Calculated properties

r2SCAN+rVV10 run on Ag(111)/ZrGe2(021) finished: ideal work of separation (W_sep) = 1.82 J m⁻², d_min (film–substrate) = 2.50 Å, contact potential difference (CPD) = -0.178 eV
HSE06+SOC run on Zn0.625Cd0.375Se–MgS heterointerface, strained to Zn0.625Cd0.375Se (001) finished: conduction-band offset (second layer minus the first layer) = 1.01 eV, valence-band offset (first layer minus the second layer) = 1.47 eV, theoretical energy gap of the first layer = 1.85 eV, theoretical energy gap of the second layer = 4.33 eV
r2SCAN+rVV10 with HSE06 band edges run on monolayer SnSe on Ta2Se (remark: this method failed a lab check: a barrier's change between two contacts, against spectra) finished: Schottky barrier to the conduction band = 0.622 eV, Schottky barrier to the valence band = 0.923 eV
r2SCAN+rVV10 run on 1L-GaS in contact with Nb2CS2 finished: work of separation without relaxation = 0.265 J m⁻², vertical separation dz at the interface = 3.37 Å, work function Φ of the contact = 5.65 eV, vacuum level change (sheet-covered minus bare surface) = -0.144 eV
HSE06+SOC run on In0.0625Ga0.9375As/Al0.25Ga0.75As on GaAs(001) finished: conduction-band offset (second layer minus the first layer) = 0.258 eV, valence-band offset (first layer minus the second layer) = 0.174 eV, theoretical energy gap of the first layer = 1.19 eV, theoretical energy gap of the second layer = 1.62 eV
r2SCAN+rVV10 run on V3B4(112)/hexagonal CdSe(10-10) (remark: this method failed a lab check: work of separation) finished: ideal work of separation (W_sep) = 1.29 J m⁻²
r2SCAN+rVV10 run on film of Re(0001) on rock salt-type TaN(110) finished: film–substrate separation = 2.04 Å
r2SCAN run on ThHf6ZrO16 [P-42m], (0 0 1)-oriented surface finished: surface energy = 1.5 J m⁻²
r2SCAN run on ZrNb2AlC2 [Cmcm] finished: modulus of rigidity = 127 GPa, elastic modulus = 312 GPa
r2SCAN run on TaIr6Ga [Fm-3m], (1 1 0)-oriented surface finished: E_vac − EF = 4.7 eV
r2SCAN+rVV10 run on Pt(100)/ZnAl2Te4(100) finished: d_min (film–substrate) = 2.41 Å, interface dipole = 0.353 eV
r2SCAN+rVV10 run on LaOBr(001)/BiOI(001) finished: ideal work of separation (W_sep) = 0.294 J m⁻², d_min (film–substrate) = 3.94 Å, interface dipole = 0.246 eV
r2SCAN+rVV10 run on hexagonal GaN(0001)A/B6As(0001), coincidence cell 4 finished: ideal work of separation (W_sep) = 3.34 J m⁻², d_min (film–substrate) = 1.39 Å, interface dipole = 0.913 eV
r2SCAN+rVV10 run on NbC(100)/Pt2Si(112) finished: ideal work of separation (W_sep) = 1.94 J m⁻², d_min (film–substrate) = 2.01 Å, contact potential difference (CPD) = -1.64 eV
r2SCAN run on Ni3ZnAl6 [P-3m1] finished: modulus of rigidity = 91 GPa, elastic modulus = 221 GPa
r2SCAN+rVV10 run on CaO(100)/tetragonal BaTiO3(110) finished: ideal work of separation (W_sep) = 0.685 J m⁻², d_min (film–substrate) = 2.28 Å, interface dipole = -0.500 eV
r2SCAN run on V16Zn5Ga3C6 [P-6m2] (remark: the magnetic order is undecided) finished: site magnetic moment (max.) = 0.58 Bohr magnetons, μ_0M_s = 0.01 T, Fermi-level spin polarization magnitude = 2 %, E(lowest non-FM order) − E(FM) = -3.2 meV per magnetic atom
r2SCAN run on Cu/InAs(110) contact finished: specific interfacial energy = 1.02 J m⁻²
r2SCAN with HSE06 band edges run on Co/ZnS(110) contact (remark: this method failed a lab check: a barrier's change between two contacts on one III–V crystal; this method failed a lab check: a barrier's change between two nitrides or other such compounds on Si or Ge) finished: Schottky barrier to the conduction band = 1.34 eV, Schottky barrier to the valence band = 2.02 eV
r2SCAN+rVV10 with HSE06 band edges run on monoclinic Ga2O3(100)/AuI(001) junction finished: valence-band offset (film minus the substrate) = -2.89 eV, conduction-band offset (film minus the substrate) = -0.819 eV
r2SCAN+rVV10 run on MgTiO3(01-12)/TeO3(01-12), coincidence cell 3 finished: ideal work of separation (W_sep) = 3.00 J m⁻², d_min (film–substrate) = 1.90 Å, interface dipole = -2.73 eV
r2SCAN+rVV10 run on PrIr4Ga [P6/mmm], partner: Cu(111) finished: Wad on Cu(111) (r²SCAN+rVV10) = 4.09 J m⁻²
r2SCAN+rVV10 with HSE06 band edges run on film of Pt(001) on La2SiO5(100) finished: Schottky barrier to the conduction band = 3.71 eV
r2SCAN+rVV10 run on Co2Si(100)/hexagonal CdS(11-20) finished: d_min (film–substrate) = 2.17 Å, interface dipole = -0.499 eV